DFT results

## BaTaNbO6 (Cm, no. 8)
MACE-MPA-0 (machine-learned potential) results
E_form: -3.0 eV/atom

## ScAg2Zn (Fm-3m)
TM results
E_form: -0.2 eV/atom